DFT results

| Formula | Space group | System | Functional | Remark | Result |
|---|---|---|---|---|---|
| MnScBiFeO6 | R3, rhombohedral | - | DFT (r2SCAN) | - | mass per unit volume 6.819 g/cm^3; average nearest-neighbor distance ⟨dNN⟩ 1.993 Å; a 5.473 Å; lattice constant c 12.97 Å; average distance between Bi and its 6 nearest neighbours 2.424 Å; average distance between Sc and its 6 nearest neighbours 2.172 Å |
| Ta2Te5Se3 | Pm | - | DFT (r2SCAN) | - | electronic density of states near the Fermi level (within about 0.4 eV) 0.297 states/eV per atom; excess enthalpy over a mechanical mixture of P4/mcc TaTe4 and P4/mcc TaSe4 -3.014 meV/atom |
| HfZr4Se10 | C2/m | sheet, 2 layers | r2SCAN+D3(BJ)-ATM | doubtful | average electron effective mass 0.42 mₑ |
| In2GaAlSe6 | C2/c, monoclinic | - | SevenNet-0+D3(BJ) (machine-learned potential) | without LO-TO splitting | highest phonon wavenumber at q = 0 (without LO–TO splitting) 371 1/cm |